We ran r2SCAN+rVV10 on LiSrPuSe3 (P2_1/m, no. 11) and found that its field gradient Vzz (Li) is 0.043 ×10²¹ V/m², its field gradient's asymmetry (Li) is 0.16, its quadrupole coupling size (Li) is 0.042 MHz, its highest NQR line (Li) is 0.021 MHz, its field gradient Vzz (Sr) is 1.68 ×10²¹ V/m² and its field gradient's asymmetry (Sr) is 0.38. When Tl2Ni(CN)4 (P2_1/c, no. 14) is calculated with r²SCAN, the electrons per atom (filled shells, Tl 6s) is 1.9, the band centre from the valence band top (filled shells, Tl 6s) is -2.98 eV, the electrons per atom (filled shells, Tl 6p) is 0.6, the band centre from the valence band top (filled shells, Tl 6p) is -3.51 eV, the electrons per atom (filled shells, Ni 3d) is 8.6 and the band centre from the valence band top (filled shells, Ni 3d) is -1.78 eV. We ran r²SCAN on CrNiRh2 (I4/mmm, no. 139) and found that its states at the Fermi level per eV per atom of its element (Cr 3d) is 1.02, its states at the Fermi level per eV per atom of its element (Ni 3d) is 1.08 and its states at the Fermi level per eV per atom of its element (Rh 4d) is 0.88. We ran r2SCAN shifted to the HSE06 gap on MgVO(AsO4) (P212121) and found that its refractive index at 589 nm (along a) is 1.88, its refractive index at 589 nm (along b) is 1.75 and its refractive index at 589 nm (along c) is 1.77.